DFT results

- Ba1 Be1 Ca1 Sb2 [Cmc21], (100) plane strained biaxially by -1.6%: PET-OMat-S (machine-learned potential) softest optical mode frequency at q = 0 (negative if unstable) 52.46 1/cm
- CaZnPH [R-3m]: HSE06 hybrid DFT softest optical mode frequency at q = 0 (negative if unstable) 93.69 1/cm
- ordered Sn0.875Si0.125 [R3m], (11-20) in-plane biaxial strain of +1.5%, no out-of-plane cell relaxation: PET-OMAD-S (machine-learned potential) softest optical mode frequency at q = 0 (negative if unstable) 27.32 1/cm
- Hf3 Nb1 Pd8 [C2/m], with the lattice vectors of NbV3Pd8: PET-MAD-S 1.6 (machine-learned potential) softest optical mode frequency at q = 0 (negative if unstable) 97.31 1/cm